First-principles data

We ran PBEsol on wurtzite GaN with B on 16.7% of the cation sites ((0001) film at +3% biaxial strain, one quasi-random Ga40B8N48 cell) (remark: the same calculation in r2SCAN+rVV10 missed its lab check) and found that its electronic dielectric constant in the basal plane is 6.10 and its ε∞ (E ∥ c) is 6.00.
We ran r2SCAN on a Zn atom (bonded to 3 O and 1 H; to 4 O without the defect; 2.00 Å from the defect) at an O vacancy holding one H (charge -1; as H on metal; the missing O was bonded to 2 Ga and 1 Zn; nearest metals Ga at 1.8 Å, Zn at 2.0 Å, Ga at 2.8 Å, Zn at 3.1 Å and Zn at 3.6 Å) in low-density a-InGaZnO4 (ρ = 5.24 g/cm³) (remark: such values missed their lab check; a learned potential made the glass; it may ionize in a larger cell; metals trap two of the electrons, and in HSE06 such forms are almost never as stable as charge +1) and found that its ⁶⁷Zn quadrupole coupling C_Q (eQV_zz/h) is 41.6 MHz and its quadrupolar asymmetry is 0.29.